Calculated properties

1. PtSn4S8Se2 [P3m1], Bi atom occupying a Se lattice site (Bi_Se) (next to 3 Pt), 1 in 6: r²SCAN+D3(BJ) a-axis lattice constant 3.690 angstrom, cell length c 28.96 angstrom, average of the 3 shortest interatomic distances from the doping site 2.718 angstrom, atomic volume change ΔΩ/Ω0 0.152 %